Q: What does r²SCAN give for CsRu2Si2 in I4/mmm, No. 139?
A: The volume is 25.1 Å³ per atom.

Q: What does r2SCAN0 give for CdLu5O18Sc5Si in Pc, No. 7?
A: The energy of formation is -3.62 eV per atom.

Q: What does r2SCAN+rVV10 give for Ni6P2S(10-11) surface in P-62m, No. 189 (no spin)?
A: The surface energy is 0.83 J/m².

Task: estimate the r²SCAN result for AcAl21Na2NiO35 in P-1, No. 2.
Answer: energy of formation -3.16 eV per atom